LiMoTc2 [Fm-3m] was studied in DFT (r2SCAN), where its net magnetic moment μ equals 0.0 μB per atom.
Within r²SCAN+rVV10, BaZnSb₂ [I4/mmm, tetragonal] is found to have a net magnetic moment μ of 0.0 μB per atom.